First-principles data

| Compound | Case | Method | Remark | q for E_VBM ≤ E_F ≤ E_CBM in a-InGaZn4O7 [e] |
|---|---|---|---|---|
| interstitial In atom in the vicinity of the a-HfO2/a-InGaZn4O7 interface | 0.4 Å into the amorphous HfO2 from interface 1, bonded to 4 O at charge +3, bonded to 3 O at charge +1 | HSE06 hybrid DFT | one site in one model; shallow levels aren't counted; includes a wider rearrangement of the stack; its depth differs with its charge | 3 |